With SevenNet-l3i5 (machine-learned potential), we obtain for C2 Si1 W1 [P6_3mc] a lowest optical phonon frequency at Γ (imaginary shown as negative) of 55.23 cm^-1. With DFT-PBE, we obtain for Mg1 Zn1 [P6_3/mmc] an electronic density of states near the Fermi level (within about 0.4 eV) of 0.334 states/eV per atom. With DFT-PBEsol, we obtain for B1 C3 La2 [Amm2] (remark: doubtful: the cell and its end members may not have kept one structure) a formation energy referenced to the I4/mmm phases of LaC2 and LaB2 of -20.00 meV/atom. Calculations on a S-for-Cl substitution in MgCl2 (anhydrous magnesium chloride) [P4_2/mnm] (-1% biaxial strain in the (001) plane, 1/16 doping) with DFT-PBE yield a substitution energy of 2.7 eV. Calculations on a N-for-O substitution in ZnO (zinc monoxide) (1 of 18 replaced) with DFT-r2SCAN yield a net spin magnetic moment per cell of 1 μ_B and a largest atomic spin magnetic moment of 0.347 μ_B. When Pd (fcc, Fm-3m) is measured, the mean surface energy is 2.1 J/m². With MEAM (force field), we obtain for the (110) facet of Pd (palladium) (9.7 Å slab) a specific surface energy of 1.7 J m⁻². Calculations on the (11-20) facet of CaHCl (calcium hydride chloride) [P6_3/mmc] (5.8 Å slab) with PBE+D3(BJ) yield an E_vac − E_CBM of 1.7 eV. Calculations on a two-dimensional (2D) nanosheet of Ga2 Se1 Te1 [R3m] (3-layer) with PBE+D3(BJ) (remark: doubtful) yield an ionisation energy of 4.5 eV. With DFT-PBEsol, we obtain for Al substituting for Zn (site 5 of 5) in HgZn5S3Se3 [P3m1] (20% Al) (remark: doubtful) a net spin magnetic moment per cell of 0.102 μ_B and a largest atomic spin magnetic moment of 0.018 μ_B. Calculations on H substituting for O (next to 2 Ru) in Sr2TiRuO6 [P4/mmm] (1 in 24) with DFT-PBEsol yield an electronic density of states near the Fermi level (within about 0.4 eV) of 0.415 states/eV per atom. Calculations on a S-for-N substitution (site 1 of 6) in Al1 Ga1 N3 Sc1 [P3m1] (with 16.7% sulfur) with DFT (LDA) yield a calculated widest DOS gap near the Fermi level E_F of 1.471 eV and a calculated gap between the highest occupied and lowest unoccupied levels of 0.000 eV. With PBE0@PBE, we obtain for As1 Na1 Sr1(10-10) [P-62m] (6.7 Å slab) an ionisation energy of 3.7 eV.